DFT results

crystal; symmetry; case; functional; remark; energy of substitution [eV]
Ga₂Al₂As₃Sb; No. 156; Be at the Al position (site 2 of 2), 1 in 8; PET-OMAD-S (machine-learned potential); -; 0.76
HfTeSe₄; -; Cl at the Se position (next to 2 Hf and 1 Te) in a sheet, 1 in 24; PET-OMAD-S (machine-learned potential); -; -0.91
Mg₂WRh₃; No. 123; Sn at the Mg position, 1 in 8; PET-MAD-S 1.6 (machine-learned potential); -; -0.38
rhombohedral perovskite lanthanum gallate; -; Hg at the Ga position, 1 in 6; SCAN+rVV10; doubtful: it includes the strain energy of another functional's geometry; 7.05
RuNbO₄; No. 113; Se at the O position (next to 1 Nb and 2 Ru), 1 in 16; MS1; doubtful: it includes the strain energy of another functional's geometry; 4.09
V₅Ni; No. 12; Ta at the vanadium position (site 1 of 3), 1 in 20; r²SCAN; -; 0.25
HfPt₆Cu; No. 123; Mn at the Cu position, 1 in 4; MACE-MPA-0 (machine-learned potential); -; -1.08
LaRu₂Ga₃; No. 191; Ge at the Ga position, 1 in 18; PBEsol; -; 0.07
δ-chromium; -; Ti at a substitutional site (14-fold site), 1 in 32; rev-vdW-DF2; doubtful: it includes the strain energy of another functional's geometry; 0.19
Hf₂Zr₂S₃Se₅; No. 6; In at the Zr position (next to 1 S and 5 Se), 1 in 4; r²SCAN+D3(BJ); -; 4.24
Y2Sc3In3N8; C2/m; Ge substituting for N (site 3 of 5), 1 in 16; r²SCAN+D3(BJ); -; 5.97
La2Pd2PAsO2; P4mm; Si substituting for As, 1 in 4; r²SCAN+SOC; doubtful: it includes the strain energy of another functional's geometry; 0.17
4H-SiC; P63mc; Se substituting for Si (site 2 of 2), 1 in 16; WC; doubtful: it includes the strain energy of another functional's geometry; 5.96
strontium pyrotantalate (Sr₂Ta₂O₇); No. 63; Y at the Sr position (12-fold site), 1 in 8; r²SCAN; -; 0.81
D024 ZrPt3; P63/mmc; Hf substituting for Zr (site 2 of 2), 1 in 8; r²SCAN; -; -0.13
Ge₂N₂O; No. 8; Na at the Ge position, 1 in 12; PBEsol; doubtful: it relaxed to a cell whose proportions differ from the given one's by over 8%; 6.46
TiPt₄Pd₃Si₈; No. 6; Ru at the Pt position (site 3 of 4), 1 in 8; TM; doubtful: it includes the strain energy of another functional's geometry; -0.04
Mg₅Pd₄Sn; No. 123; Al at the Mg position (site 3 of 3), 1 in 20; PBEsol; -; 0.12
La₂ScZn₃Ga₄; No. 21; Au at the Zn position (4-fold site), 1 in 9; vdW-DF3-opt2; doubtful: it includes the strain energy of another functional's geometry; -0.76
Ni₃Cu; No. 25; Co at the Ni position (site 1 of 3), 1 in 24; PBEsol; -; 0.16
dimolybdenum carbide (Mo₂C); No. 162; Mg at the Mo position, 1 in 18; BEEF-vdW; doubtful: it includes the strain energy of another functional's geometry; 0.46
NbIr; No. 51; Hf at the Nb position (site 1 of 2), 1 in 12; MACE-MPA-0 (machine-learned potential); -; -0.64
CaSnO3; R-3; Nb substituting for Sn, 1 in 8; r²SCAN+rVV10; -; -2.17
RbNbOBr4; C2; K substituting for Rb, 1 in 4; rVV10; -; 0.06